Calculated properties

r²SCAN run on LaBiO₄ (space group I4₁/a, #88) (remark: elastically unstable) finished: crystallographic density Dx = 7.60 g/cm3
r²SCAN+rVV10 run on La₄ZrN₄ (space group R-3m, #166) (remark: elastically unstable) finished: crystallographic density Dx = 6.90 g/cm3
r²SCAN run on Sc₂Mg₃Al₂ (space group Cmmm, #65) (remark: elastically unstable) finished: crystallographic density Dx = 2.44 g/cm3
r²SCAN run on MgAu6Bi (space group P4/mmm) (remark: elastically unstable) finished: crystallographic density Dx = 15.4 g/cm3
r²SCAN run on Fe₂IrPt₂ (space group Immm, #71) finished: crystallographic density Dx = 16.4 g/cm3
r²SCAN+U run on CrSO₄ (space group Cmcm, #63) finished: crystallographic density Dx = 3.40 g/cm3
r²SCAN run on Ba₄CaTi₅O₁₅ (space group P4/mmm, #123) finished: crystallographic density Dx = 5.69 g/cm3
r²SCAN run on Mg₂Pd₄In₃ (space group P-3m1, #164) (remark: elastically unstable) finished: crystallographic density Dx = 8.66 g/cm3
r²SCAN+rVV10 run on La2C (space group R-3m) finished: crystallographic density Dx = 5.80 g/cm3
r²SCAN run on Nb2O5 (space group C2) finished: crystallographic density Dx = 5.55 g/cm3; vs experimental value: Nb2O5 (phase not stated): density = 4.7 g/cm³
r²SCAN run on UPTe (space group I4/mmm, #139) finished: crystallographic density Dx = 8.99 g/cm3
r²SCAN+rVV10 run on CrV₂Te₆ (space group C2/m, #12) finished: crystallographic density Dx = 6.52 g/cm3
r²SCAN+U run on CaMn₃(CO₃)₄ (space group R32, #155) finished: crystallographic density Dx = 3.34 g/cm3
r²SCAN+rVV10 run on SrSb₂F₁₀ (space group Cc, #9) finished: crystallographic density Dx = 4.57 g/cm3
r²SCAN run on Sc₃Fe₄Ge₄ (space group Immm, #71) finished: crystallographic density Dx = 6.16 g/cm3
r²SCAN+U run on Sr₄Fe₃WO₁₂ (space group P4/mmm, #123) finished: crystallographic density Dx = 6.13 g/cm3
r²SCAN run on Y4Sc5 (space group Fmmm) finished: crystallographic density Dx = 3.71 g/cm3
r²SCAN run on Sr2YBiO6 (space group Pn-3) finished: crystallographic density Dx = 6.29 g/cm3
r²SCAN+rVV10 run on AuBS₂ (space group C2/c, #15) finished: crystallographic density Dx = 5.45 g/cm3
r²SCAN run on YFeSi (space group P4/nmm, #129) finished: crystallographic density Dx = 5.20 g/cm3
r²SCAN+rVV10 run on Ge₄As₂Te₇ (space group R-3m, #166) finished: crystallographic density Dx = 6.30 g/cm3; vs experimental value: density = 6.3 g/cm³ (trigonal, X-ray density)
r²SCAN+U run on BaLaCrTiO₆ (space group F-43m, #216) finished: crystallographic density Dx = 6.41 g/cm3
r²SCAN run on SrPd₂GaSn (space group P4/nmm, #129) (remark: metallic, and in good metals electrons carry most of the heat) finished: crystallographic density Dx = 7.47 g/cm3, bulk modulus = 82.8 GPa, TD = 172 K, minimal lattice thermal conductivity (k_min) = 0.47 W m-1 K-1
r²SCAN run on Mg (space group Im-3m) finished: crystallographic density Dx = 1.79 g/cm3; vs experimental value: Mg (P63/mmc): density = 1.74 g/cm³ (cast)